DFT results

A surface Zn atom (bonded to 3 O, and to N of the adsorbate; 1.4 Å below the adsorbate-free surface's top heavy atom) beside intact adsorbed Ta(NMe2)5 on clean amorphous InGaZnO$_4$ surface (surface coverage 0.86 nm⁻²) was studied in r2SCAN+rVV10 (remark: one small patch, and a learned potential made the glass; partly dissociated, with a bond stretched by over 18%; at best metastable, as a reacted form is lower; a bond of the surface opens), where its d$_{min}$(Zn–O) equals 1.95 Å, its max. Zn-O bond distance equals 2.12 Å and its r(Zn_surf–N_ads) equals 1.99 Å.